Simulation summary

r²SCAN predicts that Ti4SiC3 in Pm-3m has a V/N of 11.7 A^3/atom.

HSEsol gives ScInW2N6 in Pm (biaxially strained by -1% in the (100) plane) a V/N of 13.7 A^3/atom.

r²SCAN predicts that BaNiSi2 in R3m has a phonon contribution to the basal-plane electrical resistivity at 300 K of 31.15 μΩ-cm, a ρc (phonon-limited, 300 K) of 101.6 μΩ-cm, an electron-phonon coupling strength λ of 0.410 and an electron mean free path λ (300 K) of 6.304 nm.

HSE06+D3(BJ) predicts that BiAsTe in C2/m (at 1 GPa) (remark: without LO-TO splitting) has a top zone-centre optical mode of 234 cm^-1.